Simulation summary

The reaction GeH3SiH3(g) + H* → GeH3* + SiH4(g) (exchange with a surface group; the molecule's Ge atom gives one of its own H atoms to the leaving group, and takes the surface's) at a surface Ge atom on Ge(110) surface covered with adsorbed hydrogen (periodic surface cell, 1.36 nm²) was studied in r2SCAN+rVV10, where its zero-point correction to the activation barrier (from the adsorbed state) equals -0.06 eV, its zero-point correction to the transition-state energy (relative to the separated reactants) equals -0.04 eV, its zero-point correction to the adsorption energy before reaction equals 0.02 eV and its zero-point correction to the reaction energy (from the separated reactants to the separated products) equals -0.01 eV.
Within r2SCAN+rVV10, the etch step (*N)SiF3 + H(g) → *N• + SiHF3(g) (H• breaking the last Si-N back bond, from the Si side; once the site has reacted with 2 HF) on (0001)-oriented β-Si3N4 capped with F and NH at respective areal densities of 6.0 and 6.0 per nm² (supercell cross-section 1.50 nm²) is found to have a zero-point correction to the activation barrier (from the adsorbed state) of 0.11 eV, a zero-point correction to the transition-state energy (relative to the separated reactants) of 0.15 eV, a zero-point correction to the adsorption energy before reaction of 0.03 eV and a zero-point correction to the reaction energy (from the separated reactants to the separated products) of 0.15 eV.
Within r2SCAN+rVV10, the reaction O-H* + O-Ni(iPr-amd)* → (O)2Ni* + HiPr-amd (later ligand exchange; following O-H* + Ni(iPr-amd)2 → O-Ni(iPr-amd)* + HiPr-amd; the grafted Ni is bonded to one O of the surface; iPr-amd = N,N'-diisopropylacetamidinato) on OH-terminated amorphous SiO2 (4.1 OH/nm²) (periodic surface cell, 1.45 nm²) (remark: one patch of a glass that a learned potential made) is found to have a zero-point correction to the activation barrier of -0.09 eV.
Within r2SCAN+rVV10, the etch step (*Si)(*SiH)Si(OH)2 + H2O(g) + NH3(g) → (*Si)Si(OH)3 + *SiH2 + NH3(g) (H2O breaking the Si-Si chain bond, with NH3 as the proton's relay; once the site has reacted with 1 H2O) on hydrogen-terminated silicon (110) with one Si-H bond per top-layer atom (supercell cross-section 1.25 nm²) (remark: other bonds change too; the saddle covers only a later part of the step) is found to have a zero-point correction to the activation barrier (from an intermediate) of -0.06 eV and a zero-point correction to the transition-state energy (relative to the separated reactants) of 0.17 eV.